Compound	Space group	Theory	Remark	V/N [Å³/atom]
La2 Mn1 Ni1 O6	P2_1/c, No. 14	r2SCAN+rVV10	-	11.5
Cs4 Li4 S3 Se1	Cm, No. 8	PBEsol	doubtful: it relaxed to a cell whose proportions differ from the given one's by over 8%	34.7
S4 Te2 Ti2 V1	C2/m, No. 12	rev-vdW-DF2	-	21.2
As1 N2 P1 Sr4 Zn2	Pm, No. 6	PBEsol	-	21.7